Calculated properties

| Compound | Symmetry | Case | Method | Result |
|---|---|---|---|---|
| Cs2 O7 U2 | C2/m | - | HSE06 | calculated widest gap near the Fermi level 3.527 eV; calculated gap between filled and empty levels 3.527 eV |
| Mg5PdZn2 | Fmmm | neutral Pd vacancy, 32-atom cell | r²SCAN | mean outward shift of the defect site's first shell of neighbours 0.088 Å; largest shift of a host atom 0.121 Å |